Simulation summary

We ran r2SCAN ΔSCF on HSE06 geometries on an O atom (bonded to 1 H at 0.99 Å and 2 In at 2.03 to 2.08 Å; bonded to the added H; 1.2 Å into the amorphous InGaZnO4 from the interface) at an O vacancy with added H (charge +3; 1.8 Å into the amorphous InGaZnO4 from the interface) in a stack of amorphous SiO2 on amorphous InGaZnO4 (remark: atoms' shifts narrowly missed their lab check; one small model of the interface; includes a wider rearrangement of the stack; atoms move off their sites; the passivant doesn't stay bonded at the defect) and found that its ΔE$_B$(O 1s) referenced to the average line position inside the a-InGaZnO$_4$ layer without the defect is 2.76 eV.
When a Ga atom (neighbours O at 1.89, 1.90, 1.95, 2.02 and 2.03 Å; nearest metal Zn at 2.86 Å; 3.19 Å from the defect) at interstitial H (charge +1; as a hydroxyl; nearest metals Ga at 2.6 Å, In at 2.6 Å, Zn at 2.6 Å, Zn at 2.9 Å and Ga at 3.2 Å) in InGaZnO$_4$ (amorphous) is calculated with LAK ΔSCF on r2SCAN geometries (remark: not checked against measurements; a learned potential made the glass; includes a lasting rearrangement of the glass; without the cell's charged background, about 0.2 eV higher per unit of positive charge), the Ga 2p chemical shift in binding energy, referenced to the average of all Ga sites in the defect-free film is -0.07 eV.